DFT results

Task: estimate the PBEsol result for the (110) surface of Sc5RhIn4 [P4/mmm] (8.9 Å film).
Answer: surface energy 1.21 J/m²

Task: estimate the r2SCAN+rVV10 result for the (11-20) surface of Ba2YS3 [P-3m1] (12.5 Å film).
Answer: work function 1.86 eV

Q: What does HSE06 give for V_Po (q = 0) in antifluorite K2Po (24-atom cell)?
A: The calculated widest gap near the Fermi level is 1.249 eV and the calculated gap between filled and empty levels is 0.914 eV.

Task: estimate the r2SCAN result for Ta_Ti (14-fold site) in Ti6Ga2C [P-62m, hexagonal] (1 in 18).
Answer: substitution energy 0.30 eV

Task: estimate the HSE12s+SOC result for a (100) slab of Al5AsSb4 [Imm2, orthorhombic] (4.3 Å film) (remark: doubtful: it includes the strain energy of another functional's geometry).
Answer: surface energy 0.54 J/m²

Task: estimate the r2SCAN result for the (010) surface of CuBSSe [Cc] (14.4 Å film).
Answer: calculated smallest direct gap 1.512 eV

Task: estimate the HSE06 result for Sb substituting for Sn in V6SnGe [Pm-3] (1 in 4).
Answer: density of states within about 0.4 eV of the Fermi level 0.836 states/eV per atom

Task: estimate the PET-OMat-S (machine-learned potential) result for In3Ga5NAs7 [P1, triclinic].
Answer: energy of formation -0.07 eV per atom

Task: estimate the r2SCAN result for W_Mo in Chevrel-phase Mo3Se4 (1 in 12).
Answer: lattice constant a 9.779 Å, lattice constant c 11.35 Å, mean distance from the doped site to its 9 nearest neighbours 2.640 Å and change in volume per atom -0.097 %

Task: estimate the r2SCAN+rVV10 result for Br_S (site 1 of 2) in a sheet of ZrTiSnS6 (1 in 24).
Answer: largest spin moment on one atom 0.153 μB

Q: What does PET-OMat-S (machine-learned potential) give for Si substituting for Ag in chalcopyrite AgInSe2 [I-42d] (1 in 10)?
A: The substitution energy is 1.67 eV.

Task: estimate the HSE06 result for a (010) slab of ScGaN2 [C2/m, monoclinic] (6.2 Å film) (remark: doubtful: the cells may differ in a second way, such as a distortion that only some of them made, so their differences needn't come from the stated change).
Answer: ionization potential 4.64 eV

Q: What does LDA give for Ca2MnTaO6 [P2_1/m, monoclinic]?
A: The density of states within about 0.4 eV of the Fermi level is 0.111 states/eV per atom, the spin polarisation near the Fermi level is 93.90 % and the largest spin moment on one atom is 3.578 μB.

Task: estimate the MACE-MPA-0 (machine-learned potential) result for Pd2Au3In2 [C2/m, monoclinic] (remark: without LO-TO splitting).
Answer: top optical phonon 145 cm⁻¹

Task: estimate the r2SCAN result for V_La (q = 0) in La2MnRh4Ge3 [P-4m2, tetragonal] (30-atom cell, from the pure elements) (remark: not the ground state).
Answer: defect formation energy 4.20 eV

Q: What does vdW-DF-C09 give for a (0001) slab of TiZn3 [P6_3/mmc, hexagonal] (8.5 Å film)?
A: The density of states within about 0.2 eV of the Fermi level is 0.861 states/eV per atom.